Computed values

* scandium orthoniobate (ScNbO4) in C2/m, #12: mBEEF conduction-band effective mass 1.09 m_0
* Ba3Ca2Bi2O2 in P-4m2, #115: PBEsol conduction-band effective mass 0.18 m_0
* MgCd2ZnS4 in P-42m: r2SCAN conduction-band effective mass 0.20 m_0
* Mg2Al2S2Se3 in P-3m1, #164: r2SCAN+D3(BJ) conduction-band effective mass 0.39 m_0
* ordered Mg0.5Zn0.25Cd0.25Te in Pm, #6: OFR2 conduction-band effective mass 0.16 m_0
* LiBC4As4 in P-43m, #215: AK13 (remark: doubtful) conduction-band effective mass 1.77 m_0
* titanium orthosilicate (TiSiO4) in P2/c, #13: r2SCAN (remark: doubtful) conduction-band effective mass 1.72 m_0
* Ba3SnTe4 in Pm-3m, #221: MS-PBEl conduction-band effective mass 0.13 m_0
* KGeO6I in P312: optB86b-vdW conduction-band effective mass 0.62 m_0
* RaAuSeF in P4/nmm: HSE12s conduction-band effective mass 0.23 m_0
* ordered Sc0.5Al0.5N in R3m, #160: LDA conduction-band effective mass 1.26 m_0
* CsLiZnTe2 in I-4m2, #119: HLE16 conduction-band effective mass 0.32 m_0
* NaLiSeO4 in I-4: r2SCAN conduction-band effective mass 0.66 m_0
* Cu2CdSnS2TeSe in P1, #1: HSE06 conduction-band effective mass 0.11 m_0
* ordered ZnSi0.5Ge0.5N2 in Pc, #7: r2SCAN conduction-band effective mass 0.27 m_0
* Cu2HgSnS2Se2 in C2: HSE06 conduction-band effective mass 0.08 m_0